crystal & space group & method & mean imaginary part of the interband dielectric function from 800 to 2500 nm \\
\hline
YCu2Sn2 & C2/m & r2SCAN & 22 \\
Cu$_4$Ag$_2$Au$_5$ & C2/m, no. 12 & r2SCAN & 17 \\
hcp Ni & - & r2SCAN & 34 \\
HfZr$_4$Ru$_5$ & P4/mmm, no. 123 & r2SCAN & 29 \\
Pd$_2$Pt$_3$Au & C2/m, no. 12 & r2SCAN & 57 \\
NbIr$_2$Zn & I4/mmm, no. 139 & r2SCAN & 12 \\
TaNb$_5$Sb$_2$ & P$\bar{4}$m2, no. 115 & r2SCAN & 48 \\
Ba2Pt5Cu5 & Pmmm & r2SCAN & 18 \\
Nb$_2$Te$_2$S & P2$_1$/m, no. 11 & r2SCAN & 13 \\
BaIr$_2$P$_2$ & I4/mmm, no. 139 & r2SCAN & 8.5 \\
CoPtGe2 & P21/m & r2SCAN & 19 \\
TiFeCo2Ir2Ga2 & P-4m2 & r2SCAN & 14 \\
ThHfCo2H6 & R-3m & r2SCAN & 10 \\
Au$_2$HfAl & P6$_3$/mmc, no. 194 & r2SCAN & 20 \\
BaCuS$_3$ & P2$_1$, no. 4 & r2SCAN+rVV10 & 6.4 \\
Ba$_2$PtBiN & P4/mmm, no. 123 & r2SCAN+rVV10 & 4.1 \\
NbCo$_2$B$_4$ & Immm, no. 71 & r2SCAN & 28 \\
Ti2IrPdCu2Al2 & P-4m2 & r2SCAN & 23 \\
RhIrZn$_4$Si$_2$ & P$\bar{6}$m2, no. 187 & r2SCAN & 10 \\
LaNiC & P$\bar{1}$, no. 2 & r2SCAN & 13 \\
VNiB$_2$ & Pnma, no. 62 & r2SCAN & 48 \\
Zr$_2$Zn$_3$Ga$_3$ & Pmmm, no. 47 & r2SCAN & 11 \\
Sc$_3$RuPt$_2$Ga$_3$ & P$\bar{6}$2m, no. 189 & r2SCAN & 34 \\
SrIn$_2$Al$_2$ & I4/mmm, no. 139 & r2SCAN & 23 \\
Mg$_3$PdGa$_3$Si$_2$ & P$\bar{6}$2m, no. 189 & r2SCAN & 28 \\
ScHf$_3$Cu$_2$ & P4mm, no. 99 & r2SCAN & 36 \\
Ta$_2$PdSe$_4$S$_2$ & C2/m, no. 12 & r2SCAN+rVV10 & 7.6 \\
Nb$_3$CuN & Cmcm, no. 63 & r2SCAN & 41 \\
Pt$_5$InP & P4/mmm, no. 123 & r2SCAN & 34 \\
MoB$_2$ & P6$_3$/mmc, no. 194 & r2SCAN & 44 \\
Zr5HgIn4 & P4/mmm & r2SCAN & 26 \\
SrZn2SnGe & I4mm & r2SCAN & 17 \\